Hf3Ir3GaGe2 (P-62m, No. 189), (10-10) surface plane, t_film = 22.5 Å by r²SCAN+D3(BJ)-ATM => workfunction 4.12 eV
Sc3RhNi2 (P4/mmm), (110) surface, 4.4 Å film by DFT (PBEsol) => workfunction 3.42 eV
ScIBr (P21/m), sheet, 3 layers by DFT (LDA) => workfunction 3.45 eV
ZrNb2WN4 (P3m1, No. 156), (11-20) surface plane, t_film = 4.5 Å by hybrid DFT (HSE06) => workfunction 3.86 eV
MnIr5 (Cmmm, No. 65), (010) surface plane, t_film = 17.0 Å by DFT (PBEsol) => workfunction 5.44 eV
Ti4TaRu3Al2 (P4mm, No. 99), (110) surface plane, t_film = 6.4 Å by hybrid DFT (HSE06) => workfunction 4.60 eV
SrMg2Ag4 (I4/mmm, No. 139), (100) surface plane, t_film = 7.2 Å by HISS => workfunction 3.84 eV
Ni4Cu3Zn (I4/mmm, No. 139), (100) surface plane, t_film = 9.9 Å by SOGGA => workfunction 4.99 eV